rhombohedral K4Pa3UN8 [#166] by r²SCAN => density-of-states mass of conduction electrons 6.7 m_0, effective density of states at the conduction band edge at 300 K 4.4e+20 cm⁻³, energy offset of the next same-spin conduction band 0.00 eV, density of states effective mass of holes 18 m_0, valence band effective density of states Nv at 300 K 1.9e+21 cm⁻³, energy separation to the next valence band of the same spin 1.11 eV